First-principles data

With DFT (r2SCAN), we obtain for Co3Ni4 (space group No. 139) a density ρ of 9.21 g/cm3, an energy relative to the most stable decomposition products of 9 meV/atom, an E_coh of 4.70 eV per atom and a N(EF) of 0.69 per eV per atom.

Calculations on NaHgAs (space group P-62m) with r2SCAN+rVV10 yield a density ρ of 7.45 g/cm3, an energy relative to the most stable decomposition products of 49 meV/atom, an E_coh of 1.94 eV per atom and a N(EF) of 0.22 per eV per atom.

With DFT (r2SCAN), we obtain for Al3CoFe (space group No. 12) a density ρ of 5.38 g/cm3, an E_coh of 4.37 eV per atom and a N(EF) of 0.158 per eV per atom.

With DFT (r2SCAN), we obtain for TmScMn2C2 (space group P-4m2) a density ρ of 6.46 g/cm3, an energy relative to the most stable decomposition products of 40 meV/atom and a N(EF) of 0.26 per eV per atom.

With r2SCAN+U+rVV10, we obtain for Cr3O12Si4 (space group No. 4) a density ρ of 3.73 g/cm3 and an energy relative to the most stable decomposition products of 56 meV/atom.

Calculations on magnesium selenide (MgSe) (space group No. 140) with DFT (r2SCAN) yield a density ρ of 3.11 g/cm3, an energy relative to the most stable decomposition products of 108 meV/atom and an E_coh of 3.48 eV per atom. As measured, MgSe (cubic) has a density of 4.2 g/cm³. As measured, MgSe (phase not stated) has a cohesive energy of 662 kJ/mol (heats of formation).

With DFT (r2SCAN), we obtain for La2MnN2P (space group No. 123) a density ρ of 6.28 g/cm3 and an E_coh of 5.38 eV per atom.

Calculations on HfPZn (space group No. 129) with r2SCAN+rVV10 yield a density ρ of 9.24 g/cm3, an energy relative to the most stable decomposition products of 200 meV/atom, an E_coh of 4.74 eV per atom and a N(EF) of 0.30 per eV per atom.

Calculations on Co4GeMn3 (space group No. 139) with DFT (r2SCAN) yield a density ρ of 8.55 g/cm3, an energy relative to the most stable decomposition products of 37 meV/atom, an E_coh of 4.25 eV per atom and a N(EF) of 0.63 per eV per atom.

With r2SCAN+rVV10, we obtain for Mg3O5Se (space group No. 2) a density ρ of 4.09 g/cm3, an energy relative to the most stable decomposition products of 73 meV/atom and an E_coh of 4.78 eV per atom.

With r2SCAN+U, we obtain for GeNi2O5Zn (space group No. 11) a density ρ of 6.20 g/cm3 and an energy relative to the most stable decomposition products of 31 meV/atom.

With DFT (r2SCAN), we obtain for Ba3FeN5W (space group No. 36) a density ρ of 6.38 g/cm3, an energy relative to the most stable decomposition products of -15 meV/atom and an E_coh of 5.23 eV per atom.